Calculated properties

Compound & Space group & System & Theory & Result \\
\hline
CsSO$_3$F (cesium fluorosulfonate) & P2$_1$/c & (100)-oriented surface, outermost layer O, subsurface O and CsS & r2SCAN meta-GGA & outer atoms move out from slab middle (O) -0.13 Å \\
(110) NaIO$_2$F$_2$ surface & Cmcm & outermost layer F, subsurface I, 2 O and F & r2SCAN meta-GGA & outer atoms move out from slab middle (F) -0.28 Å \\
(111) CaCTeO$_5$ surface & Pbca & outermost layer O, subsurface 3 O & r2SCAN meta-GGA & outer atoms move out from slab middle (O) 0.04 Å \\
SrRu2O8 & R-3 & (10-11) surface, ending in O over RuO & r2SCAN meta-GGA & outer atoms move out from slab middle (O) 0.04 Å \\
Sr-Pt-Cd compound Sr$_2$Pt$_2$Cd & Immm & (011)-oriented surface, outermost layer half a layer of Cd, subsurface Pt & r2SCAN meta-GGA & outer atoms move out from slab middle (Cd) -0.09 Å \\
barium strontium titanium selenide (BaSrTiSe$_4$) & P2$_1$/m & (10$\bar{1}$)-oriented surface, outermost layer Sr, subsurface Se & r²SCAN+rVV10 & outer atoms move out from slab middle (Sr) -0.26 Å \\
K-Sn-Bi compound K$_2$SnBi & Pbcm & (110)-oriented surface, outermost layer K, subsurface K and K & r²SCAN+rVV10 & outer atoms move out from slab middle (K) -0.11 Å \\
(001) DyBi$_2$O$_4$Br surface & P4/mmm & outermost layer half a layer of Br, subsurface Bi & r2SCAN meta-GGA & outer atoms move out from slab middle (Br) -0.27 Å \\
Hf-Ni-Al compound Hf$_2$NiAl$_8$ & P4/mmm & (113)-oriented surface, outermost layer 2 Al, subsurface HfAl & r2SCAN meta-GGA & outer atoms move out from slab middle (Al) 0.12 Å \\
SrTa$_2$O$_6$ (strontium metatantalate) & C2/m & (010)-oriented surface, outermost layer SrTa$_2$O$_6$, subsurface SrTa$_2$O$_6$ & r2SCAN meta-GGA & outer atoms move out from slab middle (Sr) -0.11 Å; outer atoms move out from slab middle (Ta) -0.10 Å \\
(010) Cu$_2$CdSiSe$_3$S surface & Cm & outermost layer Cu, subsurface Se & r2SCAN meta-GGA & outer atoms move out from slab middle (Cu) -0.74 Å \\
Ba3Sc4O9 & R-3m & (01-12) surface, ending in half a plane of BaO over O & r2SCAN meta-GGA & outer atoms move out from slab middle (O) 0.07 Å; outer atoms move out from slab middle (Ba) -0.21 Å \\
(0001) 1T-vanadium(IV) selenide surface & P$\bar{3}$m1 & outermost layer Se, subsurface V & r²SCAN+rVV10 & outer atoms move out from slab middle (Se) 0.01 Å \\
(010) Cu$_2$GeSeS$_2$ surface & Imm2 & outermost layer Cu, subsurface S & r2SCAN meta-GGA & outer atoms move out from slab middle (Cu) -0.52 Å \\
tantalum vanadium oxide (TaVO$_4$) & I4$_1$md & (110)-oriented surface, outermost layer 2 O, subsurface TaV & r²SCAN+U & outer atoms move out from slab middle (O) 0.06 Å \\
LiBeP & P4/nmm & (101) surface, ending in Li over Be & r2SCAN meta-GGA & outer atoms move out from slab middle (Li) -0.28 Å \\
scandium germanide (Sc$_5$Ge$_4$) & Pnma & (100)-oriented surface, outermost layer Ge, subsurface 2 Sc and 2 Sc & r2SCAN meta-GGA & outer atoms move out from slab middle (Ge) -0.08 Å \\
Zr2Fe3Si & P63/mmc & (10-10) surface, ending in Zr2Fe over 2 Fe & r2SCAN meta-GGA & outer atoms move out from slab middle (Zr) 0.03 Å; outer atoms move out from slab middle (Fe) -0.01 Å \\
(100) In$_2$GeSe$_4$ surface & C2/m & outermost layer half a layer of Ge, subsurface Se & r²SCAN+rVV10 & outer atoms move out from slab middle (Ge) -0.35 Å \\
(10$\bar{1}$) Ca$_2$CrSbO$_6$ surface & P2$_1$/c & outermost layer 2 O, subsurface O & r²SCAN+U & outer atoms move out from slab middle (O) -0.18 Å \\
(10$\bar{1}$) LaMo$_2$SbO$_9$ surface & C2/c & outermost layer Sb, subsurface half a layer of O, O, O, Mo, half a layer of O and MoO & r2SCAN meta-GGA & outer atoms move out from slab middle (Sb) -0.30 Å \\
V$_6$O$_{13}$ (hexavanadium tridecaoxide) & C2/m & (001)-oriented surface, outermost layer 2 O, subsurface O & r2SCAN meta-GGA & outer atoms move out from slab middle (O) 0.00 Å \\
(100) La$_6$As$_3$PS$_2$ surface & C2/m & outermost layer La$_2$AsS, subsurface La$_2$AsP & r²SCAN+rVV10 & outer atoms move out from slab middle (La) -0.10 Å; outer atoms move out from slab middle (S) -0.02 Å; outer atoms move out from slab middle (As) 0.06 Å \\
(100) ordered Hf$_{0.5}$Zr$_{0.5}$Au$_2$ surface & P4/mmm & outermost layer half a layer of HfAu$_2$, subsurface ZrAu$_2$ & r2SCAN meta-GGA & outer atoms move out from slab middle (Hf) -0.51 Å; outer atoms move out from slab middle (Au) -0.24 Å \\